* rubidium silver rhodium fluoride (RbAg2RhF6) (space group R-3, no. 148): SCAN+rVV10 me* 0.57 m_e